Computed values

| crystal | symmetry | system | functional | EPC constant λ |
|---|---|---|---|---|
| AcZn2 | Imma, orthorhombic | - | linear response in r²SCAN | 1.14 |
| AlB2-type YB2 | - | - | linear response in r²SCAN | 0.41 |
| La4As3 | I-43d, cubic | - | linear response in r²SCAN | 0.88 |
| Mg6B2N | P-3m1, trigonal | spin-orbit: if heavy | linear response in r²SCAN | 0.25 |
| NbTcN | P4/nmm, tetragonal | - | linear response in PBEsol | 0.58 |
| ordered Ta0.5Nb0.5C | R-3m, rhombohedral | - | linear response in r²SCAN | 0.92 |
| Ti2InB2 | P-6m2, hexagonal | - | linear response in r²SCAN | 0.16 |
| Nb6MoB8C3 | P-3m1, trigonal | - | linear response in r²SCAN | 0.73 |
| Ti3Ru3AsP2 | P-62m, hexagonal | spin-orbit: if heavy | linear response in r²SCAN | 0.99 |
| Pr2GaAl2Ge | Pmm2 | - | linear response in r²SCAN | 0.39 |
| LiZn2SnO4 | I-42m, tetragonal | - | linear response in PBEsol | 0.85 |
| V2Cr2SiB6 | Cmmm, orthorhombic | - | linear response in PBEsol | 0.24 |
| PdP3 | Im-3, cubic | spin-orbit: if heavy | linear response in r²SCAN | 0.65 |
| TiGe | Cmcm, orthorhombic | spin-orbit: if heavy | linear response in r²SCAN | 0.31 |
| Mg3InB4 | P-6m2, hexagonal | spin-orbit: if heavy | linear response in r²SCAN | 0.39 |
| ZrNbC2 | P-3m1, trigonal | spin-orbit: if heavy | linear response in r²SCAN | 0.80 |
| Sc3GaO | Pm-3m, cubic | spin-orbit: if heavy | linear response in r²SCAN | 0.38 |
| MgAl4Ti5N10 | P3m1, trigonal | - | linear response in PBEsol | 0.84 |
| LaCuGe3 | I4mm, tetragonal | - | linear response in r²SCAN | 0.60 |
| Sc6As5Se | C2/m, monoclinic | - | linear response in r²SCAN | 0.14 |
| Sc2Tc3Si | R-3m | spin-orbit: if heavy | linear response in r²SCAN | 0.40 |
| Li2ScTiB6 | P3m1, trigonal | - | linear response in r²SCAN | 0.35 |
| Hf2ZrTiN4 | R-3m, rhombohedral | - | linear response in PBEsol | 0.67 |
| Al3Ti4N7 | P3m1, trigonal | spin-orbit: if heavy | linear response in r²SCAN | 1.30 |
| Li3Pd2CuH9 | P-3m1, trigonal | spin-orbit: if heavy | linear response in r²SCAN | 0.63 |
| Ti4CN2 | Cmmm, orthorhombic | spin-orbit: if heavy | linear response in r²SCAN | 0.26 |
| Y3Ni2B2N3 | I4/mmm | spin-orbit: if heavy | linear response in r²SCAN | 0.43 |
| Sc5GeS4 | I4/m | - | linear response in r²SCAN | 0.40 |
| ScMoC2 | P6_3/mmc, hexagonal | spin-orbit: if heavy | linear response in r²SCAN | 2.71 |
| Sc3GaN | Pm-3m | - | linear response in r²SCAN | 0.19 |
| In11S16 | R-3m | - | linear response in r²SCAN | 0.21 |
| Ba4O3 | R-3m, rhombohedral | - | linear response in r²SCAN | 0.37 |